DFT results

MFM capacitor at V = 0 (film: Pca21 Hf0.5Zr0.5O2 (001), both electrodes: TiN (111) with Ti termination), 8 cation planes thick, ordered alloy, rock-salt TiN strained to fit the film, abrupt single-domain model, polarization counted from cubic fluorite, with 1/2 O removed and 1/2 F added for each outermost cation at its top interface, polarized away from the top interface / PBEsol on r²SCAN+rVV10 geometries (remark: not checked against measurements; the film became distorted at an interface; the reference film became distorted at an interface; includes any change in the interface's reconstruction) / energy change from the stoichiometric interface (relative to O2 and F2 at 0 K, uncorrected) 0.92 eV per O replaced
polar orthorhombic Hf0.5Zr0.5O2(111) thin film (space group Pca2_1) with platinum (111) top and bottom electrodes shorted together, 6 cation planes thick, ordered alloy, fcc Pt strained to fit the film, abrupt single-domain model, polarization counted from cubic fluorite, with 1/2 O removed and 1/2 N added for each outermost cation at its top interface, polarized away from the top interface / LDA on r²SCAN+rVV10 geometries (remark: not checked against measurements; an energy is sensitive to the k-mesh; an electrode reconstructed in the reference capacitor; includes any change in the interface's reconstruction) / energy change from the stoichiometric interface (relative to O2 and N2 at 0 K, uncorrected) 2.90 eV per O replaced
short-circuited W(110)/ZrO2(001)/W(110) capacitor with a polar Pca2_1 film, 8 cation planes, bcc W electrodes strained to the film, abrupt interfaces, single domain, P relative to cubic fluorite, top interface with 1/2 O removed and 1/2 N added per outermost cation, P pointing toward the top interface / r²SCAN+rVV10 (remark: not checked against measurements; includes any change in the interface's reconstruction) / energy change from the stoichiometric interface (relative to O2 and N2 at 0 K, uncorrected) 1.97 eV per O replaced